DFT results

compound; symmetry; system; theory; remark; result
hexagonal NbCuZn; P-6m2; constrained to the NbIrZn lattice; r²SCAN; -; "density of electronic states g(E) within roughly 0.2 eV on either side of the Fermi level 0.636 states/eV per atom; mean magnitude of the group velocity on the Fermi surface 3.266 10⁵ m/s; polarization-averaged intraband plasma energy 4.307 eV; c-axis unscreened plasma energy 6.137 eV; orientationally averaged ρλ figure of merit 11.25 10⁻¹⁶ Ω m²; resistivity–mean free path product in the basal plane 21.28 10⁻¹⁶ Ω m²"
monoclinic NbPt2S3Se3; Cm; -; optB88-vdW; -; density of electronic states g(E) within roughly 0.2 eV on either side of the Fermi level 0.356 states/eV per atom
monoclinic Si3C2; Cm; (001) plane strained biaxially by +1.6%; GGA-PBEsol; -; "density of electronic states g(E) within roughly 0.2 eV on either side of the Fermi level 0.157 states/eV per atom; strain energy per atom 5.080 meV per atom; average in-plane stress (tensile positive) 4.239 GPa"
BaNiGa2; R-3m; on the lattice of BaIrGa2; r²SCAN; -; "density of electronic states g(E) within roughly 0.2 eV on either side of the Fermi level 0.773 states/eV per atom; mean magnitude of the group velocity on the Fermi surface 4.167 10⁵ m/s; polarization-averaged intraband plasma energy 4.458 eV; ħω_p,ab 5.131 eV; c-axis unscreened plasma energy 2.641 eV; orientationally averaged ρλ figure of merit 13.06 10⁻¹⁶ Ω m²"
tetragonal V3Sn; P4/mmm; -; BEEF-vdW; -; "density of electronic states g(E) within roughly 0.2 eV on either side of the Fermi level 0.943 states/eV per atom; mean magnitude of the group velocity on the Fermi surface 2.213 10⁵ m/s"
hexagonal Ru5Ni; P-6m2; +3.6% uniaxial deformation along [1-100], cell otherwise fixed; r²SCAN+rVV10; -; "density of electronic states g(E) within roughly 0.2 eV on either side of the Fermi level 0.940 states/eV per atom; strain energy per atom 27.22 meV per atom; uniaxial stress (+ tensile, − compressive) 17.83 GPa"
tetragonal Sc2VZn; P4/mmm; -; optB86b-vdW; "not the ground state; doubtful"; "density of electronic states g(E) within roughly 0.2 eV on either side of the Fermi level 1.232 states/eV per atom; mean magnitude of the group velocity on the Fermi surface 2.229 10⁵ m/s"
hcp Au; P63/mmc; -; WC; -; "density of electronic states g(E) within roughly 0.2 eV on either side of the Fermi level 0.303 states/eV per atom; mean magnitude of the group velocity on the Fermi surface 12.85 10⁵ m/s"